Simulation summary

[DFT (r2SCAN)] rhombohedral intermetallic TiW5Re4 (R-3m, #166): volume = 15 Å³ per atom